Computed values

* CaMg4Ag2 in P42/mnm, (001) facet, 11.3 Å thick film: LDA (remark: doubtful) average DOS within approximately ±0.2 eV of the Fermi level 0.457 states/eV per atom
* RuPtNi2 in P4/mmm: mBEEF (remark: doubtful) avg. Fermi velocity v_F 3.570 10⁵ m/s
* ZnReF6 in R-3, (11-20) facet, 5.2 Å thick film: r2SCAN net magnetization 0.38 μB per atom
* CdGa4P4S in Cm, Ti substituting for Ga (site 2 of 4), 1 in 12: TASK calculated largest gap near E_F 1.209 eV, calculated ε(lowest unoccupied) − ε(highest occupied) 0.000 eV
* Hf4Ru3Ir in I4/mmm: PET-OMAD-S (machine-learned potential) isotropic shear modulus μ (Hill approximation) 80.10 GPa, modulus of elasticity (Hill average) 211.9 GPa, stiffness matrix element C11 308.2 GPa, stiffness matrix element C12 140.1 GPa, stiffness matrix element C13 148.4 GPa, stiffness matrix element C33 302.1 GPa
* SnGe2 in I41/amd: r2SCAN+D3(BJ)+SOC (remark: doubtful: it includes the strain energy of another functional's geometry) enthalpy of formation 0.06 eV/atom
* Mg4HfAg5 in P4/mmm, (101) facet, 9.4 Å thick film: HSE06 calculated E_g 0.00 eV
* V2Mn3Al in P4/mmm: WC (remark: doubtful) net magnetization 0.45 μB per atom
* MgCd3Te4 in Amm2, Zn substituting for Cd (site 1 of 2), 1 in 12: r2SCAN unit-cell edge length a 4.605 Å, unit cell dimension b 9.204 Å, unit cell dimension c 12.99 Å, mean dopant–neighbour distance over the 4 closest atoms 2.673 Å, change in cell volume per atom -1.298 %
* Zn2NBr in Pna21, (100) facet, 6.2 Å thick film: PBEsol surface formation energy 0.51 J m⁻²
* SrAgCu2 in R3m, (11-20) surface, 6.4 Å film: LDA (remark: doubtful: it includes the strain energy of another functional's geometry) surface formation energy 1.27 J m⁻²
* Co3GaAl3 in R-3m, neutral Ga-on-Co antisite, 28-atom cell, from the pure elements: HSE06 (remark: doubtful: it includes the strain energy of another functional's geometry) E_form 1.55 eV
* Ti2Ag in I4/mmm, (101) facet, 5.6 Å thick film: PET-OMAD-S (machine-learned potential) surface formation energy 2.04 J m⁻²
* TiVMo2N4 in P3m1, (11-20) facet, 5.6 Å thick film: r2SCAN work function 3.80 eV
* CdHg11S12 in Pm: Stillinger-Weber (force field) volume 25.1 Å^3/atom
* orthorhombic magnesium silicon nitride, Ge_N defect (site 2 of 2), 1 of 16 replaced: vdW-DF-cx total spin moment m_s of the cell 1 μB, largest local magnetic moment (spin contribution) 0.479 μB